DFT results

diamond cubic Si (space group Fd-3m), interstitial Tc, charge -1, spin 1, about Td symmetry, nucleus: Si with 4 Si at 2.31 to 2.38 Å and 1 Tc at 2.46 Å, 2.46 Å from the atom with the most spin, mean of 4 alike by PBEsol on HSE06 geometries (remark: sensitive to the k-mesh) -> net spin within the atom's Voronoi cell 0.124 electrons
sinoite (Si₂N₂O), Cu_{Si} defect, charge +1, spin 2, about C1 symmetry, nucleus: Si with 1 O at 1.61 Å and 3 N at 1.70 to 1.76 Å, 3.0 Å from the atom with the most spin by r2SCAN on HSE06 geometries -> net spin within the atom's Voronoi cell -0.003 electrons
4H-SiC, Zn_{Si} defect, 4H polytype, charge 0, spin 1, on the hexagonal site of Si, about Cs symmetry, nucleus: C with 3 Si at 1.85 to 1.87 Å and 1 Zn at 2.12 Å, with the most spin by r2SCAN on HSE06 geometries -> net spin within the atom's Voronoi cell 0.387 electrons
zinc-blende GaAs (space group F4̄3m), V_{Ga}–Hᵢ center, charge -1, spin 1/2, about Cs symmetry, nucleus: As with 4 Ga at 2.45 to 2.47 Å, 4.14 Å from the atom with the most spin, mean of 2 alike by DD-PBE0 on HSE06 geometries (remark: probably depends on the cell's size) -> net spin within the atom's Voronoi cell 0.025 electrons
beta-Si₃N₄ (space group P6₃/m), V_{N}–V_{Si} center, charge +1, spin 1, on the N site with 3 Si at a mean 1.73 Å, about C1 symmetry, nucleus: Si with 4 N at 1.71 to 1.74 Å, 3.25 Å from the atom with the most spin, mean of 2 alike by PBEsol on HSE06 geometries -> net spin within the atom's Voronoi cell 0.005 electrons
monoclinic HfO₂ (space group P2₁/c), La_{Hf}–V_{O} center, charge -2, spin 1/2, on the O site with 3 Hf at a mean 2.08 Å, about C1 symmetry, nucleus: La with 7 O at 2.25 to 3.15 Å, part of the defect, 3.49 Å from the atom with the most spin by HSE06 -> net spin within the atom's Voronoi cell 0.026 electrons, net p-electron spin within the atom's projector augmented-wave sphere 0.001 electrons, d-orbital spin population in the atom's PAW sphere 0.006 electrons, f-orbital spin population in the atom's PAW sphere 0.002 electrons
monoclinic ordered Hf₀.₅Zr₀.₅O₂ (space group Pc), F_{O} defect, polar orthorhombic phase, Hf and Zr in alternate (001) planes, charge 0, spin 1/2, on the O site with 1 Hf and 2 Zr at a mean 2.11 Å, about C1 symmetry, nucleus: Zr with 6 O at 2.11 to 2.39 Å and 1 F at 2.20 Å, with the most spin by PBEsol on HSE06 geometries -> net spin within the atom's Voronoi cell 0.346 electrons
alpha-quartz SiO₂, C_{O}–Ge_{Si} center, charge -1, spin 1/2, about C1 symmetry, nucleus: Si with 3 O at 1.63 to 1.65 Å and 1 C at 1.76 Å, 1.76 Å from the atom with the most spin by PBEsol on HSE06 geometries -> net spin within the atom's Voronoi cell 0.041 electrons